Q: What does PET-OMat-S (machine-learned potential) give for Ru2Pd8Ga (space group C2/m)?
A: The bulk modulus is 175 GPa.

Q: What does r2SCAN give for Np (space group P4/nmm) (+1% biaxial strain in the (001) plane)?
A: The lowest optical phonon at the zone centre (negative if imaginary) is 83.05 cm⁻¹.

Task: estimate the MACE-MPA-0 (machine-learned potential) result for intermetallic IrCo2CuAl4 (space group R-3m, No. 166).
Answer: volume 12.5 Å³ per atom

Task: estimate the optB86b-vdW+SOC result for intermetallic MoMn3 (space group Cmcm, No. 63).
Answer: net magnetic moment 0.72 μB per atom

Q: What does PBEsol give for intermetallic Nb3V5Ag (space group Imm2, No. 44)?
A: The density of states within about 0.2 eV of the Fermi level is 1.059 states/eV per atom.

Q: What does r2SCAN+rVV10+SOC give for C12H36Cl12O6S6Tc3 (space group P-1) (at 3 GPa)?
A: The theoretical band gap is 1.74 eV.

Q: What does SevenNet-l3i5 (machine-learned potential) give for Ba2CoZnN (barium cobalt zinc nitride) (space group P4/mmm, No. 123)?
A: The elastic constant C44 is 15.40 GPa, the Poisson's ratio (Hill average) is 0.260, the longitudinal speed of sound in a polycrystal is 3.704 km/s, the transverse speed of sound in a polycrystal is 2.111 km/s and the elastic Debye temperature is 239.1 K.

Q: What does rMS-RPBEl give for Fe3IrSi4 (iron iridium silicide) (space group R3, No. 146)?
A: The net magnetic moment is 0.35 μB per atom.

Task: estimate the PBEsol result for Sr4Hf3O10 (strontium hafnium oxide) (space group I4/mmm, No. 139) (biaxial ε_∥ = +0.5%, (110) plane).
Answer: hole mass (harmonic mean over directions) 1.335 m_e, energy relative to the unstrained cell 0.534 meV/atom and mean in-plane stress, positive in tension 1.398 GPa

Q: What does r2SCAN give for SnBi2ZrO6 (tin bismuth zirconium oxide) (space group R3, No. 146)?
A: The theoretical band gap is 1.91 eV.

Q: What does r2SCAN+SOC give for LuAgMo2O8 (lutetium silver molybdenum oxide) (space group P-3m1, No. 164) (at 5 gigapascals) (remark: doubtful)?
A: The hole mass (harmonic mean over directions) is 5.919 m_e.

Q: What does HSE06 give for CsInS2 (cesium indium sulfide) (space group R-3m, No. 166)?
A: The theoretical band gap is 2.88 eV.

Task: estimate the r2SCAN result for AgBaNaS4Sn (space group I-4, No. 82).
Answer: shear modulus (Hill average) 14.24 GPa, Young's modulus (Hill average) 38.21 GPa, elastic constant C11 73.14 GPa, elastic constant C12 37.00 GPa and elastic constant C13 26.54 GPa

Q: What does r2SCAN give for Ni3Te4 (nickel telluride) (space group C2/m, No. 12)?
A: The mean distance from the Ni site to its 6 nearest neighbours is 2.631 Å.

Q: What does PBEsol give for LiNbO2 (lithium niobium oxide) (space group P6_3/mmc, No. 194) (-3% strain applied along the [1-100] axis)?
A: The hole mass (harmonic mean over directions) is 0.680 m_e, the energy relative to the unstrained cell is 11.82 meV/atom and the uniaxial stress, positive in tension is -13.22 GPa.

Q: What does PBEsol give for intermetallic Ru12Al2Ga (space group I4/m, No. 87)?
A: The formation energy is -0.04 eV per atom.

Q: What does DD-PBE0 give for C6H8N8O8 (space group C2/m, No. 12) (at 3 gigapascals)?
A: The theoretical band gap is 2.29 eV.

Q: What does HSE06 give for intermetallic LiNbRhAl (space group F-43m, No. 216)?
A: The bulk modulus is 168 GPa.

Q: What does HSE06 give for In3AlP2As2 (space group P3m1)?
A: The theoretical smallest direct gap is 1.172 eV.

Q: What does PBEsol+D3(BJ) give for antifluorite Mg2Si (+1.6% strain applied along the [111] axis)?
A: The energy relative to the unstrained cell is 2.356 meV/atom and the uniaxial stress, positive in tension is 1.783 GPa.

Task: estimate the vdW-DF3-opt1 result for rock-salt GaTe (-0.5% strain applied along the [110] axis).
Answer: density of states within about 0.2 eV of the Fermi level 0.406 states/eV per atom and mean Fermi velocity 11.29 10⁵ m/s

Task: estimate the LDA result for AsK3P2 (space group C2/c, No. 15) (+1.6% strain applied along the [100] axis).
Answer: mean electron effective mass 1.48 electron masses

Task: estimate the r2SCAN result for PdNb2Te6 (space group C2/m) (-3% uniaxial strain along [010]).
Answer: theoretical band gap 0.00 eV

Q: What does PBEsol give for UNiP2 (space group P4/nmm) (+0.5% biaxial strain in the (001) plane)?
A: The lattice constant a is 3.714 Å, the lattice constant c is 8.903 Å, the density is 9.701 g/cm³, the mean distance to the nearest neighbour is 2.509 Å, the shortest distance from U to its first shell of neighbours is 2.802 Å and the longest distance from U to its first shell of neighbours is 2.990 Å.